With r2SCAN+rVV10, we obtain for the reaction O-AlMeCl* + N2O → O-AlCl(OMe)* + N2 (oxidant's insertion; following O-H* + AlMe2Cl → O-AlMeCl* + CH4; the grafted Al is bonded to one O and one OH of the surface) on α-cristobalite SiO2(101) with 4.9 single silanols per nm² (1.63 nm² cell) a ΔZPE (adsorbed reactants → transition state) of -0.08 eV, a zero-point energy of the transition state relative to that of the isolated reactants of -0.05 eV, a vibrational zero-point contribution to the adsorption energy ΔE$_{ads}$ in the pre-reaction complex of 0.03 eV and a ZPE(separated products) − ZPE(separated reactants) of 0.02 eV.

With r2SCAN+rVV10, we obtain for the reaction Mg-O + HCl → Mg-Cl + H-O of one molecule with one Mg-O bond in amorphous-phase MgSiO$_{3}$ (a single representative Mg–O bond, 2.1 Å, whose attacked Mg has 5 O nearest neighbours and whose leaving O has 1 Si and 3 Mg at angles of 89°, 94° and 141° to it, initial bare state) (remark: a learned potential made the glass) a Bader effective charge of the Mg being attacked of 1.69 e and a Bader charge of the leaving oxygen of -1.65 e.

With B2GP-PLYP-D3(BJ)//ωB97X-D3(BJ), we obtain for the gas-phase ion-pair formation e⁻ + La(OEt)3 → La(OEt)2⁺ + OEt⁻ + e⁻ (remark: not checked against measurements) a thermodynamic energy threshold E$_{thr}$ at 0 K of 7.74 eV.

Calculations on a Ga atom (neighbours O at 1.83, 1.84, 1.85 and 1.92 Å; nearest metal Ga at 2.82 Å; 7.32 Å from the defect) at an O vacancy holding one H (charge 0; as H on metal; the missing O was bonded to 3 Ga; nearest metals Ga at 1.8 Å, Ga at 2.3 Å, Ga at 2.8 Å, Ga at 3.1 Å and Ga at 3.6 Å) in Ga$_{2}$O$_{3}$ with an amorphous structure with r2SCAN (remark: a learned potential made the glass; this form is never the stable one in HSE06) yield an integrated s spin density within the atom's PAW sphere of 0.004 electrons, a p-projected spin density integrated over the atomic PAW sphere of 0.002 electrons and a d component of the site-projected spin magnetisation (PAW sphere) of 0.000 electrons.

With r2SCAN+rVV10, we obtain for antipolar orthorhombic (Pbca) ZrO2 with Y on 3.12% of the cation sites and V on 3.12% of the cation sites (stress-free, one quasi-random Zr30YVO64 cell) a mean Bader charge on Y atoms of 2.25 e, a mean Bader charge on Zr atoms of 2.69 e, a mean Bader charge on V atoms of 2.33 e and a mean Bader charge on O atoms of -1.33 e.

With r2SCAN on HSE06 geometries, we obtain for a complex of magnesium at the zinc position and silver at the zinc position in wurtzite ZnO (charge +1, spin 1, about C1 symmetry, nucleus: Ag with 4 O at 2.08 to 2.13 Å, part of the defect and with the most spin) a spin density integrated over the atom's Voronoi cell of 0.539 electrons.

Calculations on a complex of a nitrogen-site vacancy and hafnium at the aluminum position in wurtzite AlN (most stable geometry for each charge state) with HSE06 (remark: not checked against measurements) yield a P$_{min}$ (q = -1, E$_{F}$ at VBM), lowest principal value of the elastic dipole tensor P$_{ij}$ (P > 0 for expansion) of 2.5 eV, a median eigenvalue of P$_{ij}$ for q = -1 and E$_{F}$ = E$_{v}$ (positive = lattice expansion) of 11.5 eV and a largest eigenvalue of the defect force-dipole tensor at charge -1, with the Fermi level at the valence band edge (positive when the defect expands the lattice) of 15.3 eV.

With HSE06, we obtain for a complex of an oxygen-site vacancy and silicon at the zirconium position in monoclinic ZrO$_{2}$ in P2$_{1}$/c, No. 14 (charge +1, spin 1/2, on the O site with 3 Zr at a mean 2.09 Å, about C1 symmetry, nucleus: Zr with 6 O at 2.04 to 2.35 Å, 3.82 Å from the atom with the most spin) (remark: hardly checked against measurements for such a metal; this charge is never the stable one; much of the isotropic part may be the PAW potential's error; the isotropic part is numerically unsure by about 3 MHz; the orbital term is left out, and may be large; the isotropic part lacks core polarization) a smallest-magnitude principal value of the ⁹¹Zr hyperfine tensor of -107 MHz, a ⁹¹Zr hyperfine interaction tensor eigenvalue of second-largest magnitude of -116 MHz and a largest-magnitude principal value of the ⁹¹Zr hyperfine tensor of -148 MHz.

Calculations on hydroxylated monoclinic HfO$_{2}$($\bar{1}$11) with 2.3 terminal OH, 2.3 bridging OH and 2.3 H$_{2}$O per nm², with NO adsorbed (molecular adsorption, coverage 0.76 nm⁻²) with r2SCAN+rVV10 yield a surface distortion energy of 0.05 eV, an adsorbate preparation energy of 0.00 eV, an interaction energy between the distorted adsorbate and distorted surface of -0.60 eV, an E$_{c}$^nl contribution to E$_{ads}$ of -0.16 eV, a zero-point vibrational energy difference upon adsorption of 0.04 eV and a largest harmonic wavenumber of the adsorbed species of 1927 1/cm.

With HSE06 on r2SCAN geometries, we obtain for an O atom (bonded to 2 In and 1 Ga; 3.88 Å from the defect) at an O vacancy (charge 0; the missing O was bonded to 4 In; nearest metals In at 1.8 Å, In at 1.9 Å, In at 2.4 Å, In at 2.5 Å and Ga at 3.5 Å) in amorphous In-Ga-O with In:Ga = 2:1 (remark: such values missed their lab check; a learned potential made the glass; the sign means little, as η is near 1) a ¹⁷O quadrupolar coupling constant C_Q of 4.42 MHz.

With rev-vdW-DF2, we obtain for a bilayer of GaSe-type GaInSe2 (Se-Ga-In-Se from the bottom) midway between AbbA BccB and AbbA CaaC stacking (site order: bottom to top, uppercase = anion) (remark: not checked against measurements) an electrostatic potential offset between vacuum plateaus (top minus bottom) of -364.5 mV.

With r2SCAN+rVV10, we obtain for the band of the symmetric N-H stretch of hydrogen-bonded NH2 bonded to Hf and Si (one mode per cell) at the reacting site before the step N-H* + N-HfCl3* → (N)2HfCl2* + HCl (earlier: HfCl4 binds at N-H and loses Cl as HCl) on β-Si$_{3}$N$_{4}$(0001) (NH$_{2}$: 6.0 nm⁻², NH: 6.0 nm⁻²) (slab model with a cell area of 1.5 nm²) (remark: such values missed their lab check in r2SCAN+rVV10; rough for a hydrogen-bonded group) a Morse-estimated fundamental ν$_{01}$ of 3209 1/cm.

Calculations on Ru randomly substituted for Cu in CuAl$_{2}$ in I4/mcm, No. 140 (c = 2.9/100 per lattice site, or 9% relative to Cu sites only) with PBEsol yield a mass per unit volume of 4.59 g/cc and a volume dilatation referred to a perfect lattice of as many sites (uncertain by no less than 0.5 percentage points) of 0.6 %.

With r2SCAN+rVV10, we obtain for SnS$_{2}$ in P$\bar{3}$m1, No. 164 (1T polytype, uniaxial tension along [2$\bar{1}$$\bar{1}$0], all other stress components relaxed) (remark: not checked against measurements; approximate; only a few wavevectors were tested) an ideal strength (true stress, limited by phonon instability) of 10.8 GPa and a tensile engineering strain at first instability of 17.1 %.

Calculations on Sc(acac)3 adsorbed on Al/Sc-terminated Al3Sc(111) precovered with 10.3 Sc per nm² (2.03 nm² cell, acac: acetylacetonate) with r2SCAN+rVV10//rev-vdW-DF2 (remark: the same calculation in rev-vdW-DF2 missed its lab check on clean surfaces; the surface itself rearranges; may include the slab's own magnetism; it may split as it lands) yield an E$_{ads}$ (negative if bound) of -12.17 eV.

With harmonic transition-state theory on optB88-vdW//rev-vdW-DF2, we obtain for the process *cyclo-C5H5 → *CHCHCHCHCH on the Ir(100) facet (remark: the same calculation in rev-vdW-DF2 missed its lab check on barriers) a log10 k$_{f}$(200 °C) in s⁻¹ of 2.6, a log10 k$_{f}$(300 °C) in s⁻¹ of 4.3, a log10 k$_{f}$(400 °C) in s⁻¹ of 5.6 and a log10 of the reverse rate constant in s⁻¹ at 300 °C of 7.4.

Calculations on Zn/Al(100) (single adatom) with PBEsol (remark: the same calculation in r2SCAN+rVV10 missed its lab check on barriers) yield an activation energy for adatom hopping along the easiest direction of 0.708 eV and an exchange-mechanism migration barrier of the adatom at the surface of 0.378 eV.

With r2SCAN on HSE06 geometries, we obtain for chromium at the titanium position in anatase TiO$_{2}$ (charge 0, spin 1, about C2v symmetry, nucleus: Ti with 6 O at 1.86 to 2.04 Å, 3.02 Å from the atom with the most spin, mean of 2 alike) (remark: not checked against measurements) a ⁴⁷Ti QCC of 10.3 MHz.

Calculations on a complex of an interstitial chromium atom and an indium substitutional in c-Si (charge 0, spin 5/2, about C3v symmetry, nucleus: Si with 4 Si at 2.32 to 2.36 Å, 4.82 Å from the atom with the most spin, mean of 3 alike) with HSE06 (remark: the isotropic part lacks core polarization) yield a ²⁹Si principal hyperfine coupling constant (smallest in magnitude) of -5.38 MHz, a ²⁹Si hyperfine parameter A$_{2}$ (principal values ordered by magnitude) of -5.39 MHz and a ²⁹Si principal hyperfine coupling constant of largest magnitude of -6.35 MHz.

With HSE06-D3(BJ)//r2SCAN+rVV10, we obtain for the reaction Ni* + Cl* + HBr(g) → NiBr* + HCl(g) at the added Ni atom (originally bonded to 4 Cl) on NiCl$_{2}$(10$\bar{1}$4) carrying one additional NiCl$_{2}$ formula unit (in-plane supercell area: 1.44 nm2) (remark: not checked against measurements) a reaction energy of ligand uptake of -0.18 eV.

With HSE06 ΔSCF on r2SCAN geometries, we obtain for an In atom (with a share of the trapped electrons; neighbours O at 2.10, 2.28 and 2.33 Å; H at 1.86 Å; nearest metal Ga at 2.60 Å; 1.84 Å from the defect) at an O vacancy with one H 2.3 Å away (charge -1; as H on metal; the missing O was bonded to 2 In and 2 Ga; the metals nearest to the vacant site are In at 1.8 Å, Ga at 2.2 Å, In at 2.4 Å, Ga at 2.4 Å and In at 2.8 Å) in a-In–Ga–Zn–O with cation ratio In:Ga:Zn = 3:2:1 (remark: not checked against measurements; a learned potential made the glass; metals trap two of the electrons, and in HSE06 such forms are almost never as stable as charge +1; without the cell's charged background, about 0.2 eV higher per unit of positive charge) an E$_{B}$(In 3d) − ⟨E$_{B}$(In 3d, defect-free film)⟩ of -0.38 eV.

Calculations on the ligand transfer F* + Hhfac → hfac* + HF, which hands hfac to the added Al atom (originally bonded to 5 F) on α-AlF3(01-12) with one added AlF3 unit (1.92 nm² cell) with ωB97M-V//r2SCAN+rVV10 (remark: r2SCAN+rVV10 missed its lab check on barriers; a higher saddle may lie on the way; a lower path may exist; the barrier may be largely the molecule's release from another site) yield an E(TS) − E(adsorbed state) of 2.11 eV, a transition state energy with respect to the separated reactants of 0.34 eV and an E$_{TS}$ − E$_{products}$(ads) of 0.16 eV.

With PBEsol ΔSCF on r2SCAN geometries, we obtain for a complex of a phosphorus-on-indium antisite and a phosphorus-on-indium antisite in cubic InP in F$\bar{4}$3m, No. 216 (charge 0, atom: P with 4 P at 2.25 to 2.82 Å, part of the defect) (remark: such values missed their lab check, which had only other elements; one k-point can split like atoms by about 0.3 eV) a P 2p XPS chemical shift relative to the defect-free host of 1.63 eV.

With r2SCAN with a full core hole, we obtain for an O atom (neighbours In at 2.00 Å (which has 5 O), In at 2.12 Å (5 O), In at 2.15 Å (6 O)) in a-In–Ga–Zn–O with cation ratio In:Ga:Zn = 4:1:1 (defect-free quenched configuration #6, spectral broadening 1 eV, measured ZnO peak used as the energy calibration standard) (remark: not checked against measurements; a learned potential made the glass) a cross section at the 1st of 4 maxima in the O K-edge NEXAFS spectrum of 0.79 Mb, an oxygen K-edge photoabsorption cross section at peak 2 of 4 of 0.63 Mb, a peak absorption cross section σ$_{peak}$ at the oxygen K edge (3rd peak out of 4) of 0.87 Mb and a cross section at the 4th of 4 maxima in the O K-edge XANES of 0.51 Mb.